Comparing methods with experiment: density

Hf2S (P63/mmc): calculated: PBE 11.02 g/cm³; r2SCAN 11.11 g/cm³; PBEsol 11.39 g/cm³ | experiment: 11 g/cm³ (x-ray)
LiReO4 (P-1): calculated: r2SCAN 4.95 g/cm³ | experiment: 4.81 g/cm³
KF·2H2O (Pmc21): calculated: PBE 1.61 g/cm³; r2SCAN+rVV10 1.75 g/cm³ | experiment: 1.671 g/cm³ (orthorhombic)
NbSb2 (C2/m): calculated: r2SCAN 8.13 g/cm³; HSE06 8.33 g/cm³; PBE 8.07 g/cm³ | experiment: 8.22 g/cm³ (monoclinic)
FePO4 (Pbca): calculated: r2SCAN+U 2.63 g/cm³ | experiment: 2.663 g/cm³ (ζ, crystal structure)
Cs2O2 (Immm): calculated: PBE 4.474 g/cm³; HSE06 4.62 g/cm³; PBEsol 4.87 g/cm³ | experiment: 4.74 g/cm³ (powder, X-ray density); 4.7 g/cm³ (orthorhombic)
ferroelectric NaNO2: calculated: PBE 2.048 g/cm³; PBEsol 2.159 g/cm³; r2SCAN 2.21 g/cm³ | experiment: 2.17 g/cm³ (orthorhombic, 273 K); 2.1 g/cm³ (300 K)
Te (P3121): calculated: rVV10 5.962 g/cm³; r2SCAN 5.859 g/cm³; HSE06 5.801 g/cm³ | experiment: 6.2 g/cm³ (trigonal, 298 K); 6.25 g/cm³ (hexagonal-rhombohedral); 6.24 g/cm³ (hexagonal-rhombohedral, 293 K)